DFT results

Calculations on the reaction Mo((CH3)3CN)2(N(CH3)2)2* → Mo(CH3C(CH2)(CH3)N)((CH3)3CN)(N(CH3)2)2* + H* on Mo(110) precovered with 1.1 (CH3)3CN per nm² (1.75 nm² cell) with rev-vdW-DF2 (remark: this method missed its lab check on clean surfaces' barriers) yield an apparent activation barrier, referenced to the gas-phase reactant of -3.44 eV and a transition-state energy relative to that on the clean surface, both referenced to the gas phase of 0.48 eV.
With RPBE//rev-vdW-DF2, we obtain for the reaction Ru(tmm)(CO)3* → Ru(CO)3* + tmm* on Ru(0001) precovered with 3.8 NH per nm² (1.59 nm² cell, tmm: trimethylenemethane) (remark: the barrier may be too high, as the path starts above the reactants' lowest state; DFT didn't follow the whole path) an apparent activation barrier, referenced to the gas-phase reactant of 0.47 eV.
With RPBE//rev-vdW-DF2, we obtain for the reaction RhCl(PF3)2* → Rh(PF3)2* + Cl* on Rh(111) precovered with 2.5 Cl per nm² (1.57 nm² cell) an apparent activation barrier, referenced to the gas-phase reactant of -1.43 eV and a transition-state energy relative to that on the clean surface, both referenced to the gas phase of 0.18 eV.
Calculations on the dissociation of adsorbed Al(CH3CH(CH2)CH3)2Cl into adsorbed Al(CH3CH(CH2)CH3)Cl and CH3CH(CH2)CH3 on Al/Ir-terminated IrAl(110) with optB88-vdW//rev-vdW-DF2 (remark: the same calculation in rev-vdW-DF2 missed its lab check) yield an apparent activation barrier, referenced to the gas-phase reactant of -1.68 eV.
With RPBE//rev-vdW-DF2, we obtain for the elementary step CH3CHCH2* + * → CH3CHCH* + H* on C54-TiSi2(111) with Si termination an apparent activation barrier, referenced to the gas-phase reactant of 0.96 eV.
Calculations on SiI3N(CH3)2(ads) → N(CH3)2(ads) + SiI3(ads) on Si-terminated t-MoSi2(112) with RPBE//rev-vdW-DF2 (remark: only an estimate, as no saddle converged; further bonds break past the saddle) yield an apparent activation barrier, referenced to the gas-phase reactant of 1.00 eV.
With r2SCAN+rVV10//rev-vdW-DF2, we obtain for the elementary step C2H2_ad → 2 CH_ad on Ir(111) with a Si precoverage of 16.5 × 10¹⁴ atoms/cm² (surface cell area 1.03 nm²) (remark: the same calculation in rev-vdW-DF2 missed its lab check on clean surfaces' barriers; the layer has a lower arrangement that the search missed; the surface itself rearranges; the layer is metastable) an apparent activation barrier, referenced to the gas-phase reactant of -1.81 eV.
Calculations on the reaction Ni(tmeda)Cl2* → Ni(CH3N(CH2)CH2CH2N(CH3)CH3)Cl2* + H* on Al/Ni-terminated NiAl(110) precovered with 12.2 Al per nm² (1.64 nm² cell, tmeda: tetramethylethylenediamine) with rev-vdW-DF2 (remark: this method missed its lab check on clean surfaces' barriers; only an estimate, as no saddle converged) yield an apparent activation barrier, referenced to the gas-phase reactant of -1.23 eV.
Calculations on SiI3N(C(CH3)(NCH(CH3)2))(CH(CH3)2)* dissociation on Si-terminated NiSi2(111) (forming SiI2N(C(CH3)(NCH(CH3)2))(CH(CH3)2)* + I*) with optB88-vdW//rev-vdW-DF2 (remark: the same calculation in rev-vdW-DF2 missed its lab check; the barrier may be too low, as DFT didn't follow the whole path) yield an apparent activation barrier, referenced to the gas-phase reactant of -0.33 eV.
Calculations on the reaction Si2H6* → 2 SiH3* on Cu(111) with RPBE//rev-vdW-DF2 (remark: it probably has a faster way to split) yield an apparent activation barrier, referenced to the gas-phase reactant of 0.12 eV.
Calculations on the elementary step cyclo[CH(SiH3)CHCHCHCH]_ads → Cp_ads + SiH3_ads at the silicon-terminated CoSi2(111) surface with RPBE//rev-vdW-DF2 yield an apparent activation barrier, referenced to the gas-phase reactant of 1.41 eV.
With optB88-vdW//rev-vdW-DF2, we obtain for AlHI2* → AlI2* + H* on Al/Co-terminated CoAl(110) (remark: the same calculation in rev-vdW-DF2 missed its lab check; only an estimate, as no saddle converged) an apparent activation barrier, referenced to the gas-phase reactant of -3.00 eV.
Calculations on the splitting of surface-bound SiHCl3 into surface-bound SiCl3 and H on the Ni/Si-terminated (111) face of NiSi already carrying 2.6 adsorbed silicon atoms per square nanometer (surface cell area 1.16 nm²) with RPBE//rev-vdW-DF2 yield an apparent activation barrier, referenced to the gas-phase reactant of 0.98 eV and a transition-state energy relative to that on the clean surface, both referenced to the gas phase of 0.26 eV.
Calculations on the reaction Cu(hfac)2* → Cu(CF3C(O)CC(CF3)O)(hfac)* + H* on Al-terminated θ-CuAl2(001) precovered with 2.7 CH3 per nm² (1.83 nm² cell, hfac: hexafluoroacetylacetonate) with rev-vdW-DF2 (remark: this method missed its lab check on clean surfaces' barriers; the barrier may be too high, as the path starts above the reactants' lowest state; the surface itself rearranges) yield an apparent activation barrier, referenced to the gas-phase reactant of -3.47 eV and a transition-state energy relative to that on the clean surface, both referenced to the gas phase of 0.45 eV.